Simulation summary

Task: estimate the LAK result for W₂Nb in Fmmm.
Answer: N(E) within ~0.2 eV of EF 0.410 states/eV per atom and average electron speed at the Fermi level 8.203 10⁵ m/s

Task: estimate the rev-vdW-DF2 result for SnZrSe₄ in Cmmm.
Answer: N(E) within ~0.2 eV of EF 0.282 states/eV per atom

Task: estimate the PBEsol result for NiAsTe in Immm.
Answer: N(E) within ~0.2 eV of EF 0.588 states/eV per atom

Q: What does PW91 give for Zn₂Cd₃O₅ in R3̄m (uniaxially strained by +1% along [0001]) (remark: doubtful)?
A: The N(E) within ~0.2 eV of EF is 0.022 states/eV per atom.

Task: estimate the RPBE result for Ti₂Hf₃N₅ in R3̄m ((0001) in-plane biaxial strain of -0.8%).
Answer: N(E) within ~0.2 eV of EF 0.393 states/eV per atom

Q: What does PBE give for Pb₂GeSn in P6̄m2?
A: The N(E) within ~0.2 eV of EF is 0.488 states/eV per atom.

Q: What does PBE give for VTaBe₂C₂ in P6̄m2 ((101̄0) in-plane biaxial strain of +0.75%)?
A: The N(E) within ~0.2 eV of EF is 0.506 states/eV per atom, the strain energy is 1.435 meV atom⁻¹ and the mean in-plane stress σ∥ (positive = tensile) is 3.458 GPa.

Q: What does RPBE give for CdMg₃ in Pm3̄m?
A: The N(E) within ~0.2 eV of EF is 0.416 states/eV per atom and the average electron speed at the Fermi level is 10.51 10⁵ m/s.

Q: What does PBE give for CuRh₂ in I4/mcm (+1.5% biaxial strain in (100), no Poisson relaxation)?
A: The N(E) within ~0.2 eV of EF is 1.357 states/eV per atom, the spin polarisation near the Fermi level is -20.28 %, the maximum spin magnetic moment on a single atom is 0.894 μB, the strain energy is 6.751 meV atom⁻¹ and the mean in-plane stress σ∥ (positive = tensile) is 5.208 GPa.

Q: What does PBEsol give for Ni₄Pt₂FeCo in Pmmm?
A: The N(E) within ~0.2 eV of EF is 1.202 states/eV per atom, the spin polarisation near the Fermi level is -67.45 % and the maximum spin magnetic moment on a single atom is 2.961 μB.

Task: estimate the AM05 result for AlTi in P6̄m2.
Answer: N(E) within ~0.2 eV of EF 1.241 states/eV per atom and average electron speed at the Fermi level 2.980 10⁵ m/s

Q: What does r²SCAN+rVV10 give for WTaS₂Se₂ in P3m1?
A: The N(E) within ~0.2 eV of EF is 0.406 states/eV per atom.

Task: estimate the PBEsol result for Ni₅PtCoFe in P4/mmm.
Answer: N(E) within ~0.2 eV of EF 1.183 states/eV per atom, spin polarisation near the Fermi level -69.36 % and maximum spin magnetic moment on a single atom 2.827 μB

Task: estimate the PW91 result for CoCuSn in P63/mmc.
Answer: N(E) within ~0.2 eV of EF 0.686 states/eV per atom

Task: estimate the rev-vdW-DF2 result for NbSSe in R3m.
Answer: N(E) within ~0.2 eV of EF 0.893 states/eV per atom and average electron speed at the Fermi level 2.308 10⁵ m/s

Q: What does MS2 give for Bi₄Pd₄CaBa in I4/mmm?
A: The N(E) within ~0.2 eV of EF is 0.463 states/eV per atom.

Task: estimate the PBEsol result for AgCoEu₂ in P4/mmm (remark: doubtful).
Answer: N(E) within ~0.2 eV of EF 1.744 states/eV per atom, average electron speed at the Fermi level 1.456 10⁵ m/s, spin polarisation near the Fermi level 75.99 % and maximum spin magnetic moment on a single atom 6.588 μB

Q: What does PBE give for PdSb in Fm3̄m?
A: The N(E) within ~0.2 eV of EF is 0.540 states/eV per atom, the average electron speed at the Fermi level is 10.48 10⁵ m/s and the energy relative to the P63/mmc phase is 190.3 meV atom⁻¹.

Task: estimate the PBE result for WTi in Cmme.
Answer: N(E) within ~0.2 eV of EF 1.391 states/eV per atom and average electron speed at the Fermi level 2.882 10⁵ m/s

Task: estimate the rev-vdW-DF2 result for Al₃GaS₄ in I4̄2m (pressure: 5 GPa).
Answer: N(E) within ~0.2 eV of EF 0.079 states/eV per atom

Q: What does LDA give for NiCoRuSi₆ in Imm2 (+4.5% [100]/[001] shear strain)?
A: The N(E) within ~0.2 eV of EF is 0.343 states/eV per atom, the strain energy is 3.362 meV atom⁻¹ and the shearing stress (τ) is 1.775 GPa.

Task: estimate the PBE result for PtMoTi₂Si₄ in Pm (pressure: 16 GPa).
Answer: N(E) within ~0.2 eV of EF 0.604 states/eV per atom

Task: estimate the rSCAN result for Ir₂CoSi₆ in P3̄m1.
Answer: N(E) within ~0.2 eV of EF 0.308 states/eV per atom

Q: What does LDA give for CdZnO2 in R-3m?
A: The N(E) within ~0.2 eV of EF is 0.013 states/eV per atom.

Q: What does PBEsol give for NiFeB in Ima2?
A: The N(E) within ~0.2 eV of EF is 0.790 states/eV per atom, the spin polarisation near the Fermi level is -34.38 % and the maximum spin magnetic moment on a single atom is 1.827 μB.

Q: What does PBE give for Ti2NiSi6 in Immm?
A: The N(E) within ~0.2 eV of EF is 0.590 states/eV per atom.

Q: What does PBE give for CrWNb₂N₄ in Amm2 ((001) in-plane biaxial strain of -1%)?
A: The N(E) within ~0.2 eV of EF is 0.352 states/eV per atom, the spin polarisation near the Fermi level is 60.01 % and the maximum spin magnetic moment on a single atom is 1.505 μB.

Task: estimate the optB88-vdW result for hcp Sn.
Answer: N(E) within ~0.2 eV of EF 0.553 states/eV per atom

Q: What does PBEsol give for Pb₃CoS₄ in Cmmm (remark: not the ground state)?
A: The N(E) within ~0.2 eV of EF is 0.544 states/eV per atom, the spin polarisation near the Fermi level is -58.68 % and the maximum spin magnetic moment on a single atom is 2.052 μB.

Q: What does PBEsol give for LuS in P6₃/mmc?
A: The N(E) within ~0.2 eV of EF is 0.587 states/eV per atom and the average electron speed at the Fermi level is 4.661 10⁵ m/s.

Task: estimate the PBEsol result for Ag3Sb in Pmm2 (-0.8% uniaxial strain along [100]).
Answer: N(E) within ~0.2 eV of EF 0.275 states/eV per atom, average electron speed at the Fermi level 9.318 10⁵ m/s, strain energy 0.284 meV atom⁻¹ and uniaxial stress (tension positive) -0.624 GPa

Q: What does PBEsol give for Ga₂Nb₃Ta₃ in Pmm2 (uniaxially strained by -3% along [100])?
A: The N(E) within ~0.2 eV of EF is 1.198 states/eV per atom, the strain energy is 13.39 meV atom⁻¹ and the uniaxial stress (tension positive) is -9.139 GPa.